Simulation summary

crystal  system  theory  closest-contact distance between adsorbate H and surface Se atoms not bonded to each other [Å]
SiHMe3 adsorbed on a free monolayer of WSe2  associative (non-dissociative) adsorption at 0.66 nm⁻²  r2SCAN+rVV10  3.07